Simulation summary

Compound & Space group & System & Functional & Remark & Electron effective mass m* [m_0] & lab value \\
\hline
Cs2PtI6 & Fm-3m & +1.6% biaxial strain in the (111) plane & DFT (PBEsol) & - & 0.35 & - \\
Sc$_2$In$_2$YN$_5$ & R3m & - & rSCAN & - & 0.41 & - \\
Li$_5$CuCl$_6$ & C2/m & - & revPBE+D3 & - & 0.51 & - \\
AlB$_3$N$_4$ & P$\bar{4}$m2 & - & SCAN & - & 0.46 & - \\
ScBi$_2$FeO$_6$ & R3 & - & SCAN & doubtful & 3.81 & - \\
ScAlN$_2$ & R$\bar{3}$m & uniaxially strained by +2% along [11$\bar{2}$0] & AM05 & doubtful & 0.35 & - \\
ScInN$_2$ & R$\bar{3}$m & - & vdW-DF-cx & - & 0.39 & - \\
Pb$_2$SnTiO$_6$ & P4mm & - & DFT (PBE) & doubtful & 0.79 & - \\
cubic perovskite caesium calcium fluoride & - & - & DFT (PBE) & - & 0.46 & - \\
HfZr$_2$O$_6$ & P$\bar{3}$m1 & - & optB86b-vdW & - & 0.91 & - \\
sodium bismuth disulfide & I4$_1$/amd & - & rVV10 & - & 0.15 & - \\
Na$_2$SrSiS$_4$ & P$\bar{4}$2c & - & DFT (PBEsol) & - & 0.42 & - \\
B3 aluminium arsenide & - & - & r2SCAN meta-GGA & - & 0.31 & electron mass = 0.71 m_e (density-of-states, X minimum) \\
silver orthothiophosphate & Pmn2$_1$ & +3.6% biaxial (001) strain at constant perpendicular cell length & DFT-LDA & - & 0.19 & - \\
matlockite PbFCl & - & at p = 4 GPa & revPBE & - & 0.40 & - \\
Ga3Al3P5As & Pmm2 & +1% uniaxial strain along [100], other dimensions held & DFT (PBE) & - & 0.18 & - \\
La$_2$LuTaO$_7$ & Cmmm & - & RPBE & doubtful: the result may have an error that comes from the set-up or the analysis & 0.74 & - \\
SnSi$_7$C$_8$ & P3m1 & under +4.5% shear between [11$\bar{2}$0] and [0001] & DFT (PBE) & - & 0.43 & - \\
PbGeSi$_2$O$_8$ & P3m1 & - & AM05 & - & 0.55 & - \\
Ga2AlSb3 & I-4m2 & - & DFT-LDA & - & 0.04 & - \\
Cs$_2$PbSe$_3$ & C2/m & - & DFT (PBEsol) & doubtful & 0.33 & - \\
cesium thallium trichloride & Fm$\bar{3}$m & - & r2SCAN meta-GGA & - & 0.31 & - \\
fluorite thorium oxide & - & +2% biaxial (001) strain at constant perpendicular cell length & DFT-LDA & doubtful & 1.60 & - \\
germanium(II) selenide & - & freestanding sheet, +1.5% uniaxial strain along the shortest lattice vector & revTPSS & - & 0.18 & - \\
Zn$_2$Ge$_3$Sn$_3$O$_8$ & P4mm & - & DFT-LDA & - & 0.66 & - \\
calcium titanium trioxide & R3m & - & BLYP & - & 1.26 & - \\
lithium hexafluoroplatinate(IV) & P4$_2$/mnm & - & PW91 & doubtful & 2.20 & - \\
cubic trihafnium tetranitride & I$\bar{4}$3d & - & DFT (PBEsol) & - & 0.34 & - \\
Al4TeSeS2 & P3m1 & - & PBE+D3(BJ) & doubtful: the gap is so narrow that the bands may be inverted & 0.48 & - \\
WMoTe$_4$ & P$\bar{6}$m2 & - & SCAN & - & 0.51 & - \\
spinel MgSc2Se4 & Fd-3m & - & rVV10 & - & 0.43 & - \\
HfZrS$_4$ & P$\bar{3}$m1 & uniaxially strained by -0.8% along [1$\bar{1}$00] & GLLB-SC & doubtful & 0.63 & - \\